According to r²SCAN+rVV10, a surface Ti atom (bonded to 3 O, and to 2 Cl of the adsorbate; 1.0 Å above the adsorbate-free surface's top heavy atom) beside reacted Cl2 (split into 2 × Cl (on Ti)) on TiN(111), with a full layer of O in the places of the next N, and H on one O in three (coverage 1.08 per nm²) (remark: an idealized termination; other products may be lower) has a shortest bond length Ti-O of 1.82 Å, a longest bond length Ti-O of 2.23 Å, a shortest bond length Ti-Cl (to the adsorbate) of 2.30 Å and a longest bond length Ti-Cl (to the adsorbate) of 2.31 Å.

At the r²SCAN+rVV10 level, a surface Ti atom (bonded to 5 O, and to Cl of the adsorbate; 0.7 Å below the adsorbate-free surface's top heavy atom) beside intact adsorbed MoO2Cl2 on bare anatase TiO2(101) (coverage 0.86 per nm²) (remark: partly dissociated, with a bond stretched by over 18%) shows a shortest bond length Ti-O of 1.87 Å, a longest bond length Ti-O of 2.06 Å and a bond length Ti-Cl (to the adsorbate) of 2.46 Å.